{"formula": "cubic MgIrRhAl intermetallic", "sg": "F4̄3m, #216", "case": "ε_biax = +2% in the (001) plane", "xc": "PET-OMat-S (machine-learned potential)", "V/N [Å3/atom]": 14.6}
{"formula": "monoclinic molybdenum phosphide (MoP₂)", "sg": "C2/m, #12", "case": "[001] axis strained uniaxially by -1.2%", "xc": "r2SCAN+SOC", "V/N [Å3/atom]": 14.6}
{"formula": "Sr4Pd8Bi3Sb", "sg": "Fmm2", "case": "-1.5% biaxial strain in the (010) plane", "xc": "PET-OMAD-S (machine-learned potential)", "V/N [Å3/atom]": 23.3}
{"formula": "Zr4V5", "sg": "I4/mmm", "xc": "DFT (r2SCAN)", "V/N [Å3/atom]": 18.2}